Calculations on the iodine–mercury neutral-atom pair in isolation (lowest electronic state found, relative to the separate atoms) with scalar-relativistic r2SCAN (remark: not checked against measurements) yield an interaction energy at a separation of 0.9 Å of 571.4 eV, an interaction energy at a separation of 1 Å of 362.7 eV, an interaction energy at a separation of 1.1 Å of 231.7 eV, an interaction energy at a separation of 1.2 Å of 149.4 eV, an interaction energy at a separation of 1.3 Å of 97.27 eV and an interaction energy at a separation of 1.4 Å of 63.86 eV. Calculations on nitrogen replacing selenium (NSe) in 2H-WSe2 in P63/mmc, #194 with DD-RSH-CAM (remark: may be too deep; this method missed its lab check) yield an acceptor level (0/−) above Ev of 0.49 eV and an acceptor level (0/−) below Ec of 1.02 eV. Calculations on the band of the rock of CH3 bonded to N (mixed with the rock of CH3 bonded to C; the lower in wavenumber of 2 such; 2 modes per cell) at the reacting site after the step Si-H* + Hf(NEtMe)4 → Si-NEtMe* + HfH(NEtMe)3 on H-passivated Si(100)-2×1 surface made up of H–Si–Si–H dimers (1.2 nm² cell) with PBEsol (remark: not checked against measurements; the product may have lower forms; rough, from few k-points) yield an integrated IR absorption intensity per cell, summed over both in-plane polarisations of 5.4 km/mol. With rev-vdW-DF2//r2SCAN+rVV10, we obtain for the reaction Mo(PhEt)2 → Mo(PhEt)* + PhEt* (Mo(PhEt)2 = bis(ethylbenzene)molybdenum) at a full inhibitor layer of butanal (bound by butanal → C4H7O* + ½ H2; 5.9 per nm²), less one molecule per cell, on clean Mo(110) (1.54 nm² cell) (remark: not checked against measurements; a structure isn't fully relaxed; from a constrained structure, not a true saddle; the inhibitors move aside, over an unknown barrier) an ETS relative to the separated reactants of 7.67 eV, an energy barrier with respect to the adsorbed state of 8.22 eV and a ΔETS, inhibited minus uninhibited surface, each at its best site of 10.57 eV.